Calculated properties

1. Sr2HoReO6 (Fm-3m): r2SCAN Re local moment (4f moments not included) 0.91 Bohr magnetons, O local moment (4f moments not included) 0.03 Bohr magnetons